Computed values

Q: What does r2SCAN+rVV10 give for orthorhombic Cs2PdWSe4 in Fddd, No. 70?
A: The field gradient Vzz (Cs) is -5.81 ×10²¹ V/m², the field gradient's asymmetry (Cs) is 0.52, the quadrupole coupling size (Cs) is 0.482 MHz, the highest NQR line (Cs) is 0.100 MHz, the field gradient Vzz (W) is -17.0 ×10²¹ V/m² and the field gradient's asymmetry (W) is 0.18.

Task: estimate the r²SCAN result for cubic Pr2(CO3)3 in I213, No. 199.
Answer: field gradient Vzz (C) 2.96 ×10²¹ V/m² and field gradient's asymmetry (C) 0.09

Task: estimate the r²SCAN result for trigonal Li2AcRhH8 in P-3m1, No. 164.
Answer: field gradient Vzz (Rh) 1.86 ×10²¹ V/m² and field gradient's asymmetry (Rh) 0.00

Q: What does r2SCAN+rVV10 give for monoclinic NaTlMgBr4 in P21/m, No. 11?
A: The field gradient Vzz (Mg) is 0.54 ×10²¹ V/m², the field gradient's asymmetry (Mg) is 0.63, the quadrupole coupling size (Mg) is 2.59 MHz and the highest NQR line (Mg) is 0.728 MHz.

Task: estimate the r²SCAN result for tetragonal TaNbNiRh in P4mm, No. 99.
Answer: field gradient Vzz (Ta) 1.40 ×10²¹ V/m², field gradient's asymmetry (Ta) 0.00, quadrupole coupling size (Ta) 107 MHz, highest NQR line (Ta) 23.0 MHz, field gradient Vzz (Nb) 2.63 ×10²¹ V/m² and field gradient's asymmetry (Nb) 0.00

Task: estimate the r²SCAN result for cubic Ba2GdCmO6 in Fm-3m, No. 225.
Answer: field gradient Vzz (Ba) -1.19 ×10²¹ V/m², field gradient's asymmetry (Ba) 0.00, quadrupole coupling size (Ba) 6.80 MHz, highest NQR line (Ba) 3.40 MHz, field gradient Vzz (Gd) 5.90 ×10²¹ V/m² and field gradient's asymmetry (Gd) 0.00

Task: estimate the r2SCAN+rVV10 result for RbK2LaCl6 in R3.
Answer: field gradient Vzz (Rb) 1.99 ×10²¹ V/m², field gradient's asymmetry (Rb) 0.00, quadrupole coupling size (Rb) 6.41 MHz, highest NQR line (Rb) 3.20 MHz, field gradient Vzz (La) 1.32 ×10²¹ V/m² and field gradient's asymmetry (La) 0.00

Q: What does r2SCAN+rVV10 give for CsUSeS in R3m?
A: The field gradient Vzz (S) is -0.25 ×10²¹ V/m², the field gradient's asymmetry (S) is 0.00, the quadrupole coupling size (S) is 0.412 MHz and the highest NQR line (S) is 0.206 MHz.